First-principles data

Q: What does DFT (LDA) give for Al2Ga2InP5 (Imm2, no. 44)?
A: The longest distance from Al to its first shell of neighbours is 2.361 Å.

Q: What does DFT-PBE give for CoNiO2 (Fd-3m) (remark: doubtful)?
A: The density is 7.011 g/cm³, the mean distance to the nearest neighbour is 2.034 Å, the lattice constant a is 8.277 Å and the mean distance from the Co site to its 6 nearest neighbours is 1.997 Å.

Task: estimate the DFT-PBEsol result for SnGeS3Se (Ima2, no. 46) (-1.5% biaxial strain parallel to (001)).
Answer: energy relative to the unstrained cell 3.132 meV/atom and mean in-plane stress, positive in tension -1.495 GPa

Task: estimate the DFT (LDA) result for FeMnW2 (P4/mmm, no. 123) (constrained to the V2MnFe lattice) (remark: doubtful).
Answer: mean Fermi velocity 2.783 10⁵ m/s

Task: estimate the vdW-DF result for GaIn2LuO6 (R3, no. 146) (constrained to the ScIn2GaO6 lattice).
Answer: computed band gap 1.9 eV

Task: estimate the HSE06@PBE result for AlGaN2 (P3m1, no. 156) (P3m1 ordered phase, 17% dissimilar pairs).
Answer: computed band gap 3.9 eV

Q: What does DFT-PBEsol give for rutile GeO2 (P42/mnm, no. 136) (+2% uniaxial strain parallel to [001])?
A: The mean electron effective mass is 0.22 m_e.

Q: What does vdW-DF-cx give for GaIn3As2Sb2 (R3m, no. 160)?
A: The bulk modulus is 48 GPa.